Ca$_3$CoO (space group Pm$\bar{3}$m) was studied in HSE06 hybrid DFT (remark: doubtful), where its shear modulus (VRH average) equals 30.83 GPa, its Hill-averaged Young's modulus equals 76.05 GPa, its C$_{11}$ equals 77.27 GPa, its C$_{12}$ equals 32.69 GPa, its C$_{44}$ equals 38.31 GPa and its VRH Poisson's ratio equals 0.233.

HfZr$_2$Pt$_4$As$_4$ (space group I$\bar{4}$2m) was studied in PET-OMAD-S (machine-learned potential), where its shear modulus (VRH average) equals 32.66 GPa, its Hill-averaged Young's modulus equals 89.31 GPa, its C$_{11}$ equals 136.2 GPa, its C$_{12}$ equals 95.11 GPa, its C$_{13}$ equals 101.7 GPa and its C$_{33}$ equals 142.4 GPa.